Simulation summary

compound & symmetry & functional & AMSET-predicted Seebeck coefficient α at n$_{h}$ = 10¹⁹ cm⁻³ and T = 600 K [μV K⁻¹] & inverse hole lifetime due to polar phonons in the impurity-free crystal at 600 K [per ps] & fraction of hole scattering due to polar phonons in the pure crystal at 600 K [%] & AMSET electrical conductivity at 600 K for a hole concentration of 10¹⁹ cm⁻³ [S/cm] \\
\hline
ordered SnTe$_{0.25}$S$_{0.75}$ & Pm, No. 6 & AMSET without the carriers' screening of phonons (r²SCAN's bands fitted to HSE06's, with spin-orbit coupling) & 324 & 106.3 & 87 & 53 \\